Calculated properties

Crystal, Symmetry, System, Functional, Remark, Result, measured
WGd₂O₆, #13, -, DFT (r2SCAN), -, mass-specific isochoric heat capacity at 298 K 0.291 J g⁻¹ K⁻¹, -
NaCoF3, Pnma, -, r2SCAN+U and HSE06, -, electronic dielectric constant 2.18; ε_ion 5.35; RI 1.48; birefringence δ 0.004; sub-bandgap reflectance 0.037; α_e 3.94 Å³ per formula unit, refractive index = 1.455 (at 589 nm)
Pt₄Ti₃Sb₄, #121, holes in the valence band, r2SCAN + spin-orbit coupling, "The undoped crystal's own electrons and holes change the coefficient by 10 μV/K or more up to 10¹⁹ per cm³ at 900 K, and the second set's often at heavier doping and lower temperature too. Those values hang on the gap, and on giving electrons and holes the same relaxation time. HSE06 gives these bands a gap of 1.37 eV", thermopower S with 1e+18 carriers/cm³ at 600 K 728 μV/K; thermopower S with 1e+19 carriers/cm³ at 600 K 534 μV/K; thermopower S with 1e+20 carriers/cm³ at 600 K 338 μV/K; thermopower S with 1e+21 carriers/cm³ at 600 K 154 μV/K, -
ULiN₂, #141, 300 K, DFT (r2SCAN), -, "κ_ph ∥ a 9.7 W/mK; κ_L,b 9.7 W/mK; c-axis phonon thermal conductivity k_ph 12 W/mK", -